Simulation summary

ZnRh₂Ge in P4/mmm, Co_Rh, substitution level 1/16 by PBEsol => substitution energy 0.86 eV
ordered Cs₀.₂Rb₀.₈I in R-3m, Sr_Rb (site 2 of 2), substitution level 1/12 by PET-OMat-S+D3(BJ) (machine-learned potential) => substitution energy 0.46 eV
Ir₂HfY in P4/mmm, Nb_Hf, substitution level 1/8 by PBEsol => substitution energy 1.45 eV
NiSrO₃ in Pm-3m, Zn_Ni, substitution level 1/8 by r²SCAN+rVV10 => substitution energy -0.09 eV
RuTi₂ in I4/mmm, Mo_Ti, substitution level 1/18 by LDA (remark: doubtful: it includes the strain energy of another functional's geometry) => substitution energy 0.28 eV
Sr3Ag8In3 in C2/m, Zn substituting for In (next to 6 Ag and 2 In), 1 in 6 by PET-OMat-S (machine-learned potential) => substitution energy 0.21 eV
FeB4O7 in Cmcm, Al substituting for Fe, 1 in 4 by PBEsol => substitution energy -2.65 eV
AlTi₃B₄ in Pmmm, Cd_Al, substitution level 1/4 by LDA (remark: doubtful: it includes the strain energy of another functional's geometry) => substitution energy 0.88 eV
Cd₃SeTe₂ in P-4m2, I_Te (site 2 of 3), substitution level 1/8 by WC (remark: doubtful: it includes the strain energy of another functional's geometry) => substitution energy 0.55 eV
SnSr₂F₈ in C2/m, Sb_Sn, substitution level 1/4 by r2SCAN (remark: doubtful: two programs disagree under PBEsol) => substitution energy 2.48 eV
Al₂Cu₂S₃Se in C2, Mn_Cu, substitution level 1/8 by r²SCAN+rVV10 => substitution energy 0.67 eV
LaCuSe2 in P21/c, Sb substituting for Se (3-fold site), 1 in 16 by vdW-DF-cx (remark: doubtful: it includes the strain energy of another functional's geometry) => substitution energy 2.10 eV
Zr5SnGe2 in Fmmm, Sb substituting for Ge, 1 in 8 by OFR2 (remark: doubtful: it includes the strain energy of another functional's geometry) => substitution energy 0.33 eV
Al₃Pt₂ in P-3m1, Pb_Al (11-fold site), substitution level 1/27 by HSE06 (remark: doubtful: it includes the strain energy of another functional's geometry) => substitution energy 2.43 eV
WCrN₂ in Cm, vanadium dopant on a Cr site, substitution level 1/8 by MACE-MPA-0 (machine-learned potential) => substitution energy -1.25 eV
1T-HfTe₂ in P-3m1, Sn_Hf, substitution level 1/9 by r2SCAN (remark: doubtful: it includes the strain energy of another functional's geometry) => substitution energy 2.93 eV
Al₃FeSi₂ in Pbcn, Zn_Fe, substitution level 1/4 by WC (remark: doubtful: it includes the strain energy of another functional's geometry) => substitution energy 3.22 eV
Sr3V2O8 in R-3m, Bi substituting for V, 1 in 4 by PBEsol => substitution energy 8.10 eV
rock salt HfN, Cu_Hf, substitution level 1/27 by HSE06 (remark: doubtful) => substitution energy 3.15 eV
MoTi₂Si₂ in P4/mbm, W_Mo, substitution level 1/6 by r2SCAN => substitution energy 0.25 eV
Th3P4-type La₃Se₄, I_Se, substitution level 1/16 by r²SCAN+SOC (remark: doubtful: it includes the strain energy of another functional's geometry) => substitution energy 1.96 eV
SnTiS₂Se₂ in Imm2, In_Ti, substitution level 1/6 by optB88-vdW (remark: doubtful: it includes the strain energy of another functional's geometry) => substitution energy 2.77 eV
ordered PbSe₀.₂₅Te₀.₇₅ in P-1, In_Pb (next to 1 Se and 5 Te), substitution level 1/16 by HSE06 (remark: doubtful: it includes the strain energy of another functional's geometry) => substitution energy 0.59 eV
ramsdellite TiO₂, Mg_Ti, substitution level 1/8 by MACE-MPA-0 (machine-learned potential) (remark: doubtful) => substitution energy 4.56 eV